Calculated properties

We ran HSE06 on an O vacancy holding one H (charge 0; as H on metal; the missing O was bonded to 1 In, 1 Ga and 1 Zn; nearest metals In at 1.9 Å, Zn at 2.1 Å, Ga at 2.3 Å, In at 3.3 Å and In at 3.4 Å) in a-In–Ga–Zn–O with cation ratio In:Ga:Zn = 2:3:1 (remark: not checked against measurements; a learned potential made the glass; it may ionize in a larger cell) and found that its E(q) − [E(q+1) + E(q−1)]/2 (positive means charge state q is never stable) is 0.46 eV.
When an O vacancy (charge +1; the missing O was bonded to 2 In, 1 Ga and 1 Zn; nearest metals Ga at 1.8 Å, In at 2.2 Å, In at 2.6 Å, Zn at 2.7 Å and Ga at 3.7 Å) in a-In–Ga–Zn–O with cation ratio In:Ga:Zn = 3:1:2 is calculated with HSE06 (remark: not checked against measurements; a learned potential made the glass; it may ionize in a larger cell), the E(q) − [E(q+1) + E(q−1)]/2 (positive means charge state q is never stable) is 0.49 eV.
We ran HSE06 on an O vacancy (charge +1; the missing O was bonded to 1 Ga and 3 Zn; nearest metals Ga at 1.6 Å, Zn at 2.0 Å, Zn at 2.0 Å, Zn at 2.6 Å and Zn at 3.5 Å) in a-In–Ga–Zn–O with cation ratio In:Ga:Zn = 1:3:6 (remark: not checked against measurements; a learned potential made the glass) and found that its E(q) − [E(q+1) + E(q−1)]/2 (positive means charge state q is never stable) is 1.02 eV.
When an O vacancy (charge +1; the missing O was bonded to 1 In, 1 Ga and 1 Zn; nearest metals In at 2.3 Å, Zn at 2.3 Å, Ga at 2.6 Å, Zn at 3.2 Å and Zn at 3.4 Å) in reduced-density amorphous InGaZnO4 (ρ = 5.53 g cm⁻³) is calculated with HSE06 (remark: not checked against measurements; a learned potential made the glass; it may ionize in a larger cell), the E(q) − [E(q+1) + E(q−1)]/2 (positive means charge state q is never stable) is 0.00 eV.
When an O vacancy holding one H (charge 0; as H on metal; the missing O was bonded to 3 Ga; nearest metals Ga at 1.8 Å, Ga at 1.8 Å, Ga at 1.9 Å, Ga at 3.1 Å and Ga at 3.7 Å) in amorphous Ga2O3 is calculated with HSE06 (remark: not checked against measurements; a learned potential made the glass), the E(q) − [E(q+1) + E(q−1)]/2 (positive means charge state q is never stable) is 1.84 eV.
When an O vacancy (charge +1; the missing O was bonded to 2 Ga and 2 Zn; nearest metals Ga at 1.8 Å, Zn at 2.1 Å, Ga at 2.4 Å, Zn at 2.5 Å and Ga at 3.4 Å) in a-GaZnO (Ga:Zn = 2:1) is calculated with HSE06 (remark: not checked against measurements; a learned potential made the glass), the E(q) − [E(q+1) + E(q−1)]/2 (positive means charge state q is never stable) is 0.62 eV.
When an O vacancy (charge +1; the missing O was bonded to 2 In and 2 Zn; nearest metals Zn at 1.9 Å, In at 2.0 Å, In at 2.1 Å, Zn at 2.3 Å and Zn at 3.1 Å) in a-InZnO (In:Zn = 1:1) is calculated with HSE06 (remark: not checked against measurements; a learned potential made the glass; it may ionize in a larger cell), the E(q) − [E(q+1) + E(q−1)]/2 (positive means charge state q is never stable) is 0.30 eV.
We ran HSE06 on an O vacancy (charge +1; the missing O was bonded to 1 In, 1 Ga and 1 Zn; nearest metals Ga at 1.8 Å, Zn at 2.1 Å, In at 2.4 Å, Zn at 3.3 Å and Zn at 3.8 Å) in a-In–Ga–Zn–O with cation ratio In:Ga:Zn = 5:1:6 (remark: not checked against measurements; a learned potential made the glass; it may ionize in a larger cell) and found that its E(q) − [E(q+1) + E(q−1)]/2 (positive means charge state q is never stable) is 1.11 eV.
When an O vacancy (charge +1; the missing O was bonded to 3 Ga; nearest metals Ga at 1.7 Å, Ga at 1.8 Å, Ga at 2.3 Å, Ga at 3.4 Å and Ga at 3.4 Å) in amorphous Ga-Zn oxide (Ga:Zn = 5:1) is calculated with HSE06 (remark: not checked against measurements; a learned potential made the glass), the E(q) − [E(q+1) + E(q−1)]/2 (positive means charge state q is never stable) is 0.75 eV.
When an O vacancy (charge +1; the missing O was bonded to 1 In, 1 Ga and 2 Zn; nearest metals Zn at 1.8 Å, Zn at 2.1 Å, In at 2.1 Å, Ga at 2.4 Å and Zn at 3.5 Å) in a-In–Ga–Zn–O with cation ratio In:Ga:Zn = 1:1:2 is calculated with HSE06 (remark: not checked against measurements; a learned potential made the glass; it may ionize in a larger cell), the E(q) − [E(q+1) + E(q−1)]/2 (positive means charge state q is never stable) is 0.91 eV.
When an O vacancy (charge +1; the missing O was bonded to 2 In and 2 Zn; nearest metals Zn at 2.0 Å, In at 2.0 Å, In at 2.4 Å, Zn at 2.8 Å and In at 3.4 Å) in a-In–Ga–Zn–O with cation ratio In:Ga:Zn = 2:1:3 is calculated with HSE06 (remark: not checked against measurements; a learned potential made the glass; it may ionize in a larger cell), the E(q) − [E(q+1) + E(q−1)]/2 (positive means charge state q is never stable) is 0.46 eV.
We ran HSE06 on an O vacancy holding one H (charge 0; as H on metal; the missing O was bonded to 3 Ga; nearest metals Ga at 1.8 Å, Ga at 1.9 Å, Ga at 2.3 Å, Zn at 3.1 Å and Zn at 3.2 Å) in a-GaZnO (Ga:Zn = 1:1) (remark: not checked against measurements; a learned potential made the glass) and found that its E(q) − [E(q+1) + E(q−1)]/2 (positive means charge state q is never stable) is 1.55 eV.
We ran HSE06 on an O vacancy (charge +1; the missing O was bonded to 2 In and 2 Zn; nearest metals In at 2.0 Å, Zn at 2.1 Å, In at 2.2 Å, Zn at 2.9 Å and Zn at 3.5 Å) in a-InZnO (In:Zn = 1:2) (remark: not checked against measurements; a learned potential made the glass; it may ionize in a larger cell) and found that its E(q) − [E(q+1) + E(q−1)]/2 (positive means charge state q is never stable) is 0.79 eV.
We ran HSE06 on an O vacancy (charge +1; the missing O was bonded to 3 In and 1 Ga; nearest metals Ga at 1.8 Å, In at 2.4 Å, In at 2.4 Å, In at 2.5 Å and Ga at 3.6 Å) in a-In–Ga–Zn–O with cation ratio In:Ga:Zn = 2:1:2 (remark: not checked against measurements; a learned potential made the glass) and found that its E(q) − [E(q+1) + E(q−1)]/2 (positive means charge state q is never stable) is 1.29 eV.
We ran HSE06 on an O vacancy (charge +1; the missing O was bonded to 1 In and 2 Ga; nearest metals Ga at 1.5 Å, Ga at 1.8 Å, In at 2.2 Å, Ga at 3.4 Å and In at 3.4 Å) in a-In–Ga–Zn–O with cation ratio In:Ga:Zn = 1:4:1 (remark: not checked against measurements; a learned potential made the glass) and found that its E(q) − [E(q+1) + E(q−1)]/2 (positive means charge state q is never stable) is 0.91 eV.
We ran HSE06 on an O vacancy (charge +1; the missing O was bonded to 2 In and 2 Zn; nearest metals Zn at 1.8 Å, Zn at 2.3 Å, In at 2.4 Å, In at 2.6 Å and Zn at 2.8 Å) in amorphous In-Zn oxide (In:Zn = 1:3) (remark: not checked against measurements; a learned potential made the glass; it may ionize in a larger cell) and found that its E(q) − [E(q+1) + E(q−1)]/2 (positive means charge state q is never stable) is 0.12 eV.
When an O vacancy (charge +1; the missing O was bonded to 1 In and 2 Ga; nearest metals In at 2.1 Å, Ga at 2.3 Å, Ga at 2.4 Å, In at 3.1 Å and Ga at 3.5 Å) in a-InGaO (In:Ga = 1:2) is calculated with HSE06 (remark: not checked against measurements; a learned potential made the glass), the E(q) − [E(q+1) + E(q−1)]/2 (positive means charge state q is never stable) is 0.60 eV.
When an O vacancy (charge +1; the missing O was bonded to 1 In and 2 Ga; nearest metals Ga at 1.5 Å, Ga at 2.0 Å, In at 2.5 Å, Ga at 3.3 Å and Ga at 3.6 Å) in a-InGaO (In:Ga = 1:5) is calculated with HSE06 (remark: not checked against measurements; a learned potential made the glass), the E(q) − [E(q+1) + E(q−1)]/2 (positive means charge state q is never stable) is 0.96 eV.
When an O vacancy (charge +1; the missing O was bonded to 1 In, 1 Ga and 2 Zn; nearest metals Ga at 1.6 Å, Zn at 1.8 Å, In at 2.6 Å, Zn at 2.8 Å and Ga at 3.4 Å) in a-In–Ga–Zn–O with cation ratio In:Ga:Zn = 1:3:2 is calculated with HSE06 (remark: not checked against measurements; a learned potential made the glass), the E(q) − [E(q+1) + E(q−1)]/2 (positive means charge state q is never stable) is 0.95 eV.
When an O vacancy (charge +1; the missing O was bonded to 4 Zn; nearest metals Zn at 1.8 Å, Zn at 1.9 Å, Zn at 2.0 Å, Zn at 3.0 Å and Zn at 3.3 Å) in a-In–Ga–Zn–O with cation ratio In:Ga:Zn = 1:1:4 is calculated with HSE06 (remark: not checked against measurements; a learned potential made the glass; it may ionize in a larger cell), the E(q) − [E(q+1) + E(q−1)]/2 (positive means charge state q is never stable) is 0.21 eV.
We ran HSE06 on an O vacancy (charge +1; the missing O was bonded to 3 In and 1 Ga; nearest metals In at 2.1 Å, In at 2.1 Å, Ga at 2.4 Å, In at 2.6 Å and In at 3.6 Å) in a-InGaO (In:Ga = 3:1) (remark: not checked against measurements; a learned potential made the glass; it may ionize in a larger cell) and found that its E(q) − [E(q+1) + E(q−1)]/2 (positive means charge state q is never stable) is 1.47 eV.
When an O vacancy (charge +1; the missing O was bonded to 2 In and 1 Ga; nearest metals In at 2.0 Å, In at 2.1 Å, Ga at 2.8 Å, Zn at 3.7 Å and Ga at 3.8 Å) in a-In–Ga–Zn–O with cation ratio In:Ga:Zn = 2:1:1 is calculated with HSE06 (remark: not checked against measurements; a learned potential made the glass), the E(q) − [E(q+1) + E(q−1)]/2 (positive means charge state q is never stable) is 0.48 eV.
We ran HSE06 on an O vacancy (charge +1; the missing O was bonded to 1 In, 2 Ga and 1 Zn; nearest metals Ga at 1.8 Å, In at 2.4 Å, Ga at 2.4 Å, Zn at 2.4 Å and Ga at 3.5 Å) in amorphous In-Ga-Zn oxide (In:Ga:Zn = 1:2:1) (remark: not checked against measurements; a learned potential made the glass) and found that its E(q) − [E(q+1) + E(q−1)]/2 (positive means charge state q is never stable) is 0.54 eV.
When an O vacancy (charge +1; the missing O was bonded to 4 In; nearest metals In at 2.1 Å, In at 2.2 Å, In at 2.5 Å, In at 2.6 Å and In at 3.6 Å) in a-In–Ga–Zn–O with cation ratio In:Ga:Zn = 3:1:1 is calculated with HSE06 (remark: not checked against measurements; a learned potential made the glass; the structure isn't a minimum in HSE06), the E(q) − [E(q+1) + E(q−1)]/2 (positive means charge state q is never stable) is 0.48 eV.